Computed values

CaGa2 (P63/mmc), -1% biaxial strain in the (0001) plane by PET-OMat-S (machine-learned potential) → V/N 21.3 Å^3/atom
D022 TaGa3 by PBEsol (remark: without LO-TO splitting) → ω_max(Γ) 227 1/cm
WP2 (C2/m), +2.4% uniaxial strain along [001] by PBE → density of states N(E) averaged over approximately EF ± 0.2 eV 0.262 states/eV per atom, strain-induced change in total energy 7.572 meV atom⁻¹, uniaxial stress (tension positive) 6.925 GPa
MnFe2 (Fmmm) by MEAM (force field) → bulk modulus K 162 GPa
ZrN (P63/mmc, no. 194), -1% uniaxial deformation along [0001] by r2SCAN → density of states N(E) averaged over approximately EF ± 0.2 eV 0.250 states/eV per atom, strain-induced change in total energy 1.944 meV atom⁻¹, uniaxial stress (tension positive) -5.167 GPa
ordered Hg0.5Zn0.5S (P3m1, no. 156) by PBEsol → C13 47.84 GPa, C33 127.9 GPa, C44 19.85 GPa, ν_VRH 0.349, aggregate compressional wave velocity VP 3.947 km/s, S-wave velocity of the polycrystalline material 1.902 km/s
L12 CuAu3 by WC (remark: doubtful) → density of states N(E) averaged over approximately EF ± 0.2 eV 0.248 states/eV per atom, average Fermi velocity 9.336 10⁵ m/s
Ti3AlN (Pm-3m, no. 221), (001) plane strained biaxially by +1.5%, remaining dimensions unchanged by HSE03 → calculated energy band gap 0.00 eV